{"formula": "orthorhombic Ba2LaAlS5", "sg": "Cmc2_1", "xc": "r2SCAN+rVV10", "band gap pressure coefficient [meV/GPa]": -76.7, "computed dE_g/d ln V [eV]": 3.32, "computed V(∂E_g^dir/∂V) [eV]": 1.85, "bulk modulus B [GPa]": 43.3}
{"formula": "K2YbCdAs2", "sg": "P-4m2", "xc": "r2SCAN+rVV10", "band gap pressure coefficient [meV/GPa]": 34.9, "computed dE_g/d ln V [eV]": -1.06, "computed V(∂E_g^dir/∂V) [eV]": -1.15, "bulk modulus B [GPa]": 30.2}
{"formula": "β-PbO", "sg": "Pbcm", "xc": "r2SCAN+rVV10", "band gap pressure coefficient [meV/GPa]": -51.8, "computed dE_g/d ln V [eV]": 1.30, "computed V(∂E_g^dir/∂V) [eV]": 2.67, "bulk modulus B [GPa]": 25.0, "experimental value": "bulk modulus = 22.7 GPa (massicot, single crystal, isothermal, single-crystal XRD compression)"}
{"formula": "rhombohedral LaLuO3", "sg": "R-3", "xc": "r2SCAN", "band gap pressure coefficient [meV/GPa]": 0.0, "computed dE_g/d ln V [eV]": 0.00, "bulk modulus B [GPa]": 126}
{"formula": "tetragonal Ag2MgGeTe4", "sg": "I-42m", "xc": "r2SCAN+rVV10", "band gap pressure coefficient [meV/GPa]": 41.6, "computed dE_g/d ln V [eV]": -1.87, "computed V(∂E_g^dir/∂V) [eV]": -1.87, "bulk modulus B [GPa]": 45.0}
{"formula": "orthorhombic (HNO3)(XeF2)", "sg": "Pnma", "xc": "r2SCAN+rVV10", "band gap pressure coefficient [meV/GPa]": -36.7, "computed dE_g/d ln V [eV]": 0.57, "computed V(∂E_g^dir/∂V) [eV]": 0.35, "bulk modulus B [GPa]": 15.6}
{"formula": "Ba3CaBi2O9", "sg": "P-3m1", "xc": "r2SCAN", "band gap pressure coefficient [meV/GPa]": 53.0, "computed dE_g/d ln V [eV]": -5.86, "computed V(∂E_g^dir/∂V) [eV]": -5.00, "bulk modulus B [GPa]": 111}
{"formula": "orthorhombic Mg14NiCoO16", "sg": "Pmmm", "xc": "r2SCAN+U", "band gap pressure coefficient [meV/GPa]": -5.8, "computed dE_g/d ln V [eV]": 1.00, "volume scaling exponent of the magnetic moment": 0.06, "bulk modulus B [GPa]": 171}
{"formula": "trigonal KFeTeO6", "sg": "P312", "xc": "r2SCAN+U", "band gap pressure coefficient [meV/GPa]": 37.0, "computed dE_g/d ln V [eV]": -1.65, "computed V(∂E_g^dir/∂V) [eV]": -1.83, "volume scaling exponent of the magnetic moment": 0.31, "bulk modulus B [GPa]": 44.7}
{"formula": "C12H7Br3O", "sg": "P-1", "xc": "r2SCAN+rVV10", "band gap pressure coefficient [meV/GPa]": -92.1, "computed dE_g/d ln V [eV]": 0.92, "computed V(∂E_g^dir/∂V) [eV]": 0.66, "bulk modulus B [GPa]": 10.0}
{"formula": "monoclinic TlLaP2S6", "sg": "P2_1/c", "xc": "r2SCAN+rVV10", "band gap pressure coefficient [meV/GPa]": -61.4, "computed dE_g/d ln V [eV]": 1.81, "computed V(∂E_g^dir/∂V) [eV]": 1.83, "bulk modulus B [GPa]": 29.5}
{"formula": "trigonal CoS2O6F2", "sg": "P-3", "xc": "r2SCAN+U+rVV10", "band gap pressure coefficient [meV/GPa]": 3.9, "computed dE_g/d ln V [eV]": -0.09, "computed V(∂E_g^dir/∂V) [eV]": 0.17, "volume scaling exponent of the magnetic moment": 0.00, "bulk modulus B [GPa]": 23.5}
{"formula": "Ca2AgSbS4", "sg": "Fmm2", "xc": "r2SCAN", "band gap pressure coefficient [meV/GPa]": -87.6, "computed dE_g/d ln V [eV]": 4.51, "computed V(∂E_g^dir/∂V) [eV]": 4.51, "bulk modulus B [GPa]": 51.4}
{"formula": "C16H22N10O10", "sg": "P-1", "xc": "r2SCAN+rVV10", "band gap pressure coefficient [meV/GPa]": -37.0, "computed dE_g/d ln V [eV]": 0.48, "computed V(∂E_g^dir/∂V) [eV]": 0.20, "bulk modulus B [GPa]": 12.9}
{"formula": "monoclinic CaLaCuGaO5", "sg": "Cm", "xc": "r2SCAN", "band gap pressure coefficient [meV/GPa]": 2.8, "computed dE_g/d ln V [eV]": -0.35, "computed V(∂E_g^dir/∂V) [eV]": -0.70, "volume scaling exponent of the magnetic moment": 0.31, "bulk modulus B [GPa]": 128}
{"formula": "cubic antiperovskite Ba3AsN", "xc": "r2SCAN+rVV10", "band gap pressure coefficient [meV/GPa]": -52.2, "computed dE_g/d ln V [eV]": 2.31, "computed V(∂E_g^dir/∂V) [eV]": 2.31, "bulk modulus B [GPa]": 44.3}
{"formula": "orthorhombic BaSrCu2O4", "sg": "Amm2", "xc": "r2SCAN", "band gap pressure coefficient [meV/GPa]": -3.1, "computed dE_g/d ln V [eV]": 0.27, "computed V(∂E_g^dir/∂V) [eV]": 0.15, "volume scaling exponent of the magnetic moment": -0.05, "bulk modulus B [GPa]": 86.5}
{"formula": "C12H24N2O2", "sg": "P21/c", "xc": "r2SCAN+rVV10", "band gap pressure coefficient [meV/GPa]": 255, "computed dE_g/d ln V [eV]": -3.43, "computed V(∂E_g^dir/∂V) [eV]": -3.42, "bulk modulus B [GPa]": 13.4}
{"formula": "O3-NaRhO2", "sg": "R-3m", "xc": "r2SCAN", "band gap pressure coefficient [meV/GPa]": 17.3, "computed dE_g/d ln V [eV]": -2.23, "computed V(∂E_g^dir/∂V) [eV]": -1.75, "bulk modulus B [GPa]": 129}
{"formula": "Ba3In2TeO9", "sg": "P-3m1", "xc": "r2SCAN", "band gap pressure coefficient [meV/GPa]": 40.8, "computed dE_g/d ln V [eV]": -5.41, "computed V(∂E_g^dir/∂V) [eV]": -5.51, "bulk modulus B [GPa]": 133}
{"formula": "monoclinic MnIn2Zr2Se6", "sg": "C2/m", "xc": "r2SCAN+rVV10", "band gap pressure coefficient [meV/GPa]": -145, "computed dE_g/d ln V [eV]": 5.13, "computed V(∂E_g^dir/∂V) [eV]": 4.56, "volume scaling exponent of the magnetic moment": 0.09, "bulk modulus B [GPa]": 35.4}
{"formula": "tetragonal CsBa2SnS4Cl", "sg": "I4/mcm", "xc": "r2SCAN+rVV10", "band gap pressure coefficient [meV/GPa]": 52.0, "computed dE_g/d ln V [eV]": -1.79, "computed V(∂E_g^dir/∂V) [eV]": -1.95, "bulk modulus B [GPa]": 34.5}
{"formula": "monoclinic Sr2Ti6O11N2", "sg": "Cm", "xc": "r2SCAN", "band gap pressure coefficient [meV/GPa]": -14.5, "computed dE_g/d ln V [eV]": 1.93, "bulk modulus B [GPa]": 134}
{"formula": "rhombohedral MgMoF6", "sg": "R-3", "xc": "r2SCAN+U", "band gap pressure coefficient [meV/GPa]": 35.9, "computed dE_g/d ln V [eV]": -0.62, "volume scaling exponent of the magnetic moment": 0.00, "bulk modulus B [GPa]": 17.2}
{"formula": "AgHgVO4", "sg": "C2", "xc": "r2SCAN", "band gap pressure coefficient [meV/GPa]": -15.7, "computed dE_g/d ln V [eV]": 1.02, "computed V(∂E_g^dir/∂V) [eV]": -0.06, "bulk modulus B [GPa]": 65.3}
{"formula": "tetragonal Mg14NiMnO16", "sg": "P4/mmm", "xc": "r2SCAN+U", "band gap pressure coefficient [meV/GPa]": -10.1, "computed dE_g/d ln V [eV]": 1.69, "volume scaling exponent of the magnetic moment": 0.04, "bulk modulus B [GPa]": 168}
{"formula": "orthorhombic Sr2GdCu2GaO7", "sg": "Ima2", "xc": "r2SCAN", "band gap pressure coefficient [meV/GPa]": 1.9, "computed dE_g/d ln V [eV]": -0.24, "computed V(∂E_g^dir/∂V) [eV]": -0.44, "volume scaling exponent of the magnetic moment": 0.05, "bulk modulus B [GPa]": 125}
{"formula": "monoclinic Sr2YWO6", "sg": "C2/m", "xc": "r2SCAN+U", "band gap pressure coefficient [meV/GPa]": -8.3, "computed dE_g/d ln V [eV]": 1.23, "computed V(∂E_g^dir/∂V) [eV]": 0.94, "volume scaling exponent of the magnetic moment": 0.23, "bulk modulus B [GPa]": 148}
{"formula": "monoclinic CaCoSi2O6", "sg": "C2/c", "xc": "r2SCAN+U", "band gap pressure coefficient [meV/GPa]": -9.8, "computed dE_g/d ln V [eV]": 1.12, "computed V(∂E_g^dir/∂V) [eV]": 1.17, "volume scaling exponent of the magnetic moment": 0.01, "bulk modulus B [GPa]": 114}
{"formula": "K4RuO4", "sg": "I4/m", "xc": "r2SCAN", "band gap pressure coefficient [meV/GPa]": 8.0, "computed dE_g/d ln V [eV]": -0.27, "computed V(∂E_g^dir/∂V) [eV]": -0.34, "volume scaling exponent of the magnetic moment": 0.09, "bulk modulus B [GPa]": 33.8}
{"formula": "monoclinic Mn4(C2O4)(PO4)2·2H2O", "sg": "P2_1/c", "xc": "r2SCAN+U+rVV10", "band gap pressure coefficient [meV/GPa]": -77.4, "computed dE_g/d ln V [eV]": 5.20, "computed V(∂E_g^dir/∂V) [eV]": 5.24, "volume scaling exponent of the magnetic moment": 0.06, "bulk modulus B [GPa]": 67.2}
{"formula": "KNb2PS10", "sg": "Pca21", "xc": "r2SCAN+rVV10", "band gap pressure coefficient [meV/GPa]": -78.6, "computed dE_g/d ln V [eV]": 1.55, "computed V(∂E_g^dir/∂V) [eV]": 1.46, "bulk modulus B [GPa]": 19.8}